First-principles data

Crystal; Case; Method; Remark; Spin-up minus spin-down s-electron count in the atomic PAW sphere [electrons]; Atomic p spin population (PAW sphere) [electrons]; n_d↑ − n_d↓ in the atom's PAW sphere [electrons]
low-density a-InGaZnO4 (ρ = 4.75 g/cm³); "In atom (neighbours O at 2.06, 2.07, 2.12, 2.19 and 2.19 Å; nearest metal Ga at 2.90 Å; 4.53 Å from the defect) at an O vacancy (charge +1; the missing O was bonded to 2 In and 1 Ga; nearest metals Ga at 1.7 Å, In at 2.0 Å, In at 2.3 Å, Ga at 3.3 Å and Zn at 3.8 Å)"; LAK on r²SCAN geometries; "a learned potential made the glass; this form is never the stable one in HSE06"; 0.002; 0.001; 0.000